Computed values

oxygen vacancy (V_O) close to the interface between amorphous SiO2 and amorphous InGaZnO4 (5.6 Å into the amorphous SiO2 from interface 1, at a site bonded to 2 Si, Fermi level at the VBM of amorphous InGaZnO4, against O2 molecules) was studied in HSE06 (remark: one site in one model; not checked against measurements), where its formation energy, charge state 0 equals 5.49 eV.

Within ωB97M-V/C-PCM//B3LYP-D4, the aqueous cleavage of the Si-O bond of Si(CH3)3-OSiH3 (a cluster model of a low-k organosilicate) by OH⁻ with N(CH3)4⁺ (3 further explicit waters, etchant at 1 mol/L, its parts already together, associative path) (remark: this method missed its lab check) is found to have a ΔG‡(25 °C, largest rise from reactants or any earlier minimum) of 61.5 kJ mol⁻¹ and a log10(k_Eyring/s⁻¹) per bond at 25 °C with 1 mol/L pre-associated etchant of 2.0.

Within RPBE//r2SCAN+rVV10, Al(110) + 8.9 N/nm² (adsorbed on the bare surface) (0.90 nm² cell) (remark: a rebuilt layer, which a real surface needn't reach; r2SCAN+rVV10 missed its lab check on level shifts) is found to have a surface work function of 3.26 eV and a work function change relative to the unmodified surface of -0.77 eV.

Within r2SCAN, an O atom (bonded to 3 In and 1 Ga; 3.29 Å from the defect) at an O vacancy (charge 0; the missing O was bonded to 1 In, 1 Ga and 2 Zn; nearest metals Ga at 1.7 Å, Zn at 1.8 Å, Zn at 2.3 Å, In at 2.4 Å and Zn at 3.2 Å) in glassy InGaZnO4 (remark: not checked against measurements; a learned potential made the glass; with the core hole its sign may differ) is found to have an initial-state O 1s core-level binding energy shift relative to the O average in the defect-free film of 0.12 eV and a ΔEB(O 1s, initial state) with respect to the same site in the defect-free cell of 0.00 eV.

Within r2SCAN + Kubo-Greenwood on PBEsol geometries, randomly placed Cl atoms on N sites in W2N [I41/amd] (6.2 per 100 lattice sites, or 19% of the N sites, atoms at rest, averaged over directions) (remark: not checked against measurements; the lattice partly rebuilt itself on relaxing; a cell changed shape, which a film might not allow; not fully relaxed) is found to have an electrical resistivity in the T → 0 limit of 150 micro-ohm cm and a specific residual resistivity of the defects ρ0/c of 24 μΩ cm per % of sites.

ThMn12-type TiBe12 (r2SCAN structure) was studied in HSE06 + Boltzmann transport with a constant mean free path (remark: not checked against measurements), where its orbital MR (B ⊥ I, Bλ = 100 T nm, three-axis average) equals 1.4 %, its orbital MR (B ⊥ I, Bλ = 1000 T nm, three-axis average) equals 44 %, its orbital Δρ∥/ρ0 averaged over three axes at Bℓ = 100 T·nm equals 0.98 % and its orbital Δρ∥/ρ0 averaged over three axes at Bℓ = 1000 T·nm equals 28 %.

Within transition-state theory with Eckart tunneling on r2SCAN-D4//ωB97X-D3(BJ), gas-phase ligand exchange between Ga(CH3)3 and SiH2Cl2 to form Ga(CH3)2Cl and SiH2ClCH3 (remark: not checked against measurements) is found to have a log10 k_HPL at 100 °C (k in cm³/molecule/s) of -27.6, a log10 k_HPL at 200 °C (k in cm³/molecule/s) of -24.9, a log10 k_HPL at 300 °C (k in cm³/molecule/s) of -23.1 and a log10 k_HPL at 400 °C (k in cm³/molecule/s) of -21.8.

the dissociation of IrH2Cl into IrHCl and H in the gas phase was studied in PBE0-D3(BJ)//ωB97X-D3(BJ) (remark: not checked against measurements), where its D_0 equals 3.03 eV.